Formula & Symmetry & Case & Method & Remark & Result \\
\hline
scandium gallium aluminum phosphide ScGaAl$_{2}$P$_{4}$ & P4/mmm & at a (001) biaxial strain of +3% & r2SCAN & - & lattice parameter along the a axis 3.751 angstrom; unit cell dimension c 10.09 angstrom \\
W2Mo3S3Se7 & Cm & - & PET-OMAD-S+D3(BJ) (machine-learned potential) & - & atomic volume 18.0 Å3/atom \\
C54 titanium digermanide & Fddd & - & PBEsol & - & density of states N(E) averaged over approximately E$_{F}$ ± 0.4 eV 0.374 states/eV per atom \\
intermetallic ZrNi$_{4}$Zn & F$\bar{4}$3m & neutral Zr vacancy defect (VZr), pure-element reservoirs, 24-atom supercell & PBE & doubtful: it includes the strain energy of another functional's geometry & defect formation energy 3.52 eV \\